First-principles data

crystal; symmetry; system; functional; result
Hf6CuGa2; P-62m; at 8 GPa; rMS-RPBEl; calculated bandgap 0.00 eV
Co3Pd2; No. 123; -; optB88-vdW; magnetic moment 1.20 μ_B/atom
O4Rb3Rh; No. 139; -3% uniaxial deformation along [100]; PBEsol; V/N 19.0 A^3/atom
CuK5Sb2; No. 166; -; PBEsol; CBM effective mass 0.19 m_e